Simulation summary

- GeSi2N4(010) in P21/m, No. 11, slab thickness = 4.4 Å: DFT-LDA electron affinity χ 5.59 eV
- Al2GaP3(11-20) in P3m1, No. 156, slab thickness = 5.8 Å: GGA-PBEsol electron affinity χ 5.21 eV
- GeBiSbSe4 in R3m, No. 160, freestanding sheet, 1-layer slab: rSCAN (remark: doubtful) electron affinity χ 4.86 eV
- BiSbSeTe2, neutral vacant Se site (VSe) (next to 1 Bi and 2 Sb) in a sheet, supercell size: 20 atoms: SCAN (remark: doubtful) electron affinity χ 4.76 eV
- Ga4Se3S in Cm, sheet, 2 layers: PBEsol+D3+SOC (remark: doubtful) electron affinity χ 3.86 eV
- MgPbO2 in P4mm, sheet, 1 layer: HSE06@PBE (remark: doubtful) electron affinity χ 1.94 eV
- Bi2Sb2SeTe5 in Pm, No. 6, freestanding sheet, 2-layer stack: r²SCAN+D3(BJ) (remark: doubtful) electron affinity χ 4.25 eV
- CdCl2 in R-3m, sheet, 3 layers: PBEsol+D3(BJ) electron affinity χ 4.20 eV
- GaIn2AsSb2(11-20) in P3m1, No. 156, slab thickness = 4.4 Å: GGA-PBEsol electron affinity χ 3.77 eV
- InGaSb2 in P3m1, (11-20) surface, 4.5 Å film: GGA-PBEsol electron affinity χ 3.82 eV
- AlGaP2(11-20) in P3m1, No. 156, slab thickness = 3.8 Å: DFT-LDA electron affinity χ 4.08 eV
- Ge2PBr, I substitutional on Br (IBr) in a sheet, 1 out of 8: GGA-PBE (remark: doubtful) electron affinity χ 4.27 eV
- AlScN2(11-20) in P3m1, No. 156, slab thickness = 8.3 Å: GGA-PBEsol electron affinity χ 2.18 eV
- HfSSe, freestanding sheet: GGA-PBEsol electron affinity χ 5.10 eV
- Bi2Se3 in Pnma, (100) surface, 11.6 Å film: DFT-LDA electron affinity χ 4.53 eV
- Al2PAs(11-20) in R3m, No. 160, slab thickness = 9.9 Å: GGA-PBE electron affinity χ 4.64 eV
- Al2AsSb(11-20) in R3m, No. 160, slab thickness = 10.6 Å: GGA-PBEsol electron affinity χ 4.35 eV
- AlIn3Sc2N6, (010)-oriented slab, ~10 Å thick, indexed on the ordered crystal's axes: rSCAN electron affinity χ 3.50 eV
- Ga4PAs2Sb in Cm, (010) surface, 8.2 Å film: r²SCAN electron affinity χ 3.92 eV
- Pb5Se3Te2(100) in C2/m, No. 12, slab thickness = 12.7 Å: DFT-LDA electron affinity χ 4.19 eV
- CrOCl in Pmmn, sheet, 1 layer: vdW-DF-C09 electron affinity χ 5.00 eV
- AlInN2(11-20) in P3m1, No. 156, slab thickness = 6.6 Å: GGA-PBEsol electron affinity χ 4.33 eV
- SiO2 in Cc, (010) surface, 4.4 Å film: DFT-LDA electron affinity χ 2.80 eV [lab value: SiO2 (phase not stated): electron affinity 0.9 eV]
- brookite (TiO2), (010) slab, slab thickness = 4.6 Å: GGA-PBE electron affinity χ 4.72 eV [lab value: TiO2 (rutile, P42/mnm): electron affinity 3.9 eV (approximate)]